DFT results

The (110) surface plane of SeTeU (space group #62) (slab thickness = 7.3 Å) was studied in DFT (PBEsol), where its DOS near E_F (about ±0.2 eV) equals 2.273 states/eV per atom, its spin polarization near E_F equals 99.96 % and its highest spin moment of any atom equals 2.084 Bohr magnetons.

Within r2SCAN meta-GGA, the (101) surface plane of AuFe₂Zr₃ (space group #123) (slab thickness = 5.9 Å) is found to have a DOS near E_F (about ±0.2 eV) of 0.844 states/eV per atom and a spin polarization near E_F of -7.41 %.

Within DFT (PBEsol), the (110) surface plane of Ag₂LaY (space group #225) (slab thickness = 10.4 Å) is found to have a DOS near E_F (about ±0.2 eV) of 1.024 states/eV per atom.

A (10-10) film of TaW₆ (~10 Å thick ({541} of the parent cubic lattice), outermost W replaced by Mo) was studied in r2SCAN meta-GGA, where its DOS near E_F (about ±0.2 eV) equals 0.619 states/eV per atom.

Within AM05, AuIn₂Ni₂ (space group #127) is found to have a DOS near E_F (about ±0.2 eV) of 0.536 states/eV per atom.

B19 PtTi (space group #51) was studied in HSE06 hybrid DFT, where its DOS near E_F (about ±0.2 eV) equals 0.657 states/eV per atom and its avg. Fermi velocity v_F equals 4.507 10⁵ m/s.

CoPdCuSn (space group P3m1) was studied in DFT (PBEsol), where its DOS near E_F (about ±0.2 eV) equals 0.787 states/eV per atom, its avg. Fermi velocity v_F equals 1.461 10⁵ m/s, its C11 equals 140.1 GPa, its C12 equals 134.6 GPa, its C13 equals 99.78 GPa and its C33 equals 188.9 GPa.

AuAl8 (space group I4/mmm) was studied in DFT (PBEsol), where its DOS near E_F (about ±0.2 eV) equals 0.335 states/eV per atom.

Within HSE06 hybrid DFT, the (101) surface plane of CoFe₄Si (space group #123) (slab thickness = 10.6 Å) is found to have a DOS near E_F (about ±0.2 eV) of 0.261 states/eV per atom, a spin polarization near E_F of -16.24 % and a highest spin moment of any atom of 3.256 Bohr magnetons.

The (100) surface plane of Ge₂HfNi (space group #129) (slab thickness = 9.5 Å) was studied in r2SCAN meta-GGA, where its DOS near E_F (about ±0.2 eV) equals 0.568 states/eV per atom.

Within HSE06 hybrid DFT, Al₂Au₃ (space group #166) is found to have a DOS near E_F (about ±0.2 eV) of 0.292 states/eV per atom.

Within DFT-LDA, the (101) surface plane of Mg₂Pt (space group #140) (slab thickness = 18.9 Å) (remark: doubtful) is found to have a DOS near E_F (about ±0.2 eV) of 0.338 states/eV per atom.

Within HSE06 hybrid DFT, Al₂La₃Sn₂ (space group #71) is found to have a DOS near E_F (about ±0.2 eV) of 0.745 states/eV per atom.

Within BEEF-vdW, the (010) surface plane of Co₂Ga₄Zr₃ (space group #12) (slab thickness = 8.1 Å) is found to have a DOS near E_F (about ±0.2 eV) of 0.787 states/eV per atom.

Within WC, FeCoNi3 (space group Cmcm) is found to have a DOS near E_F (about ±0.2 eV) of 0.930 states/eV per atom, a spin polarization near E_F of -65.63 % and a highest spin moment of any atom of 2.683 Bohr magnetons.

Rh₄Ru (space group #166) was studied in DFT (PBEsol), where its DOS near E_F (about ±0.2 eV) equals 1.166 states/eV per atom.